formula & space group & case & theory & remark & surface energy [J/m²] \\
\hline
Ag$_2$Ta$_4$O$_{11}$ & R$\bar{3}$c, No. 167 & (11$\bar{2}$6) facet & r2SCAN+rVV10 & - & 1.45 \\
NdTmO$_2$Te & I4mm, No. 107 & (1 0 3) facet & r2SCAN meta-GGA & - & 0.81 \\
Na$_{14}$Li & P4$_2$/mnm, No. 136 & (1 1 1) facet & r2SCAN meta-GGA & perhaps lowered by a distortion & 0.24 \\
Tl2HfO3 & Pnma & (102) surface & r2SCAN meta-GGA & - & 0.28 \\
ZnCo$_2$F$_6$ & P4$_2$/mnm, No. 136 & (1 0 3) facet & r2SCAN meta-GGA & - & 0.70 \\
Be4PoTe3 & Pmn21 & (100) surface & r2SCAN+rVV10 & - & 0.50 \\
SmCoGe$_2$ & Cmcm, No. 63 & (1 1 0) facet, treated as non-magnetic & r2SCAN meta-GGA & - & 1.32 \\
Ga10Si2O19 & Cmc21 & (010) surface & r2SCAN meta-GGA & perhaps lowered by a distortion & 0.90 \\
KTl$_3$Cr$_2$V$_2$Cl$_{10}$F$_2$ & P1, No. 1 & (0 1 1) facet & r2SCAN meta-GGA & perhaps lowered by a distortion & 0.36 \\
Al7Ge9Te8 & R3m & (0001) surface & optB86b-vdW & - & 0.15 \\
RhBi$_4$ & Ia$\bar{3}$d, No. 230 & (1 0 0) facet & r2SCAN+rVV10 & - & 0.71 \\
KCu$_2$H$_3$P$_2$O$_8$F$_2$ & C2/m, No. 12 & (2 0 $\bar{3}$) facet & r2SCAN meta-GGA & may be polar & 0.38 \\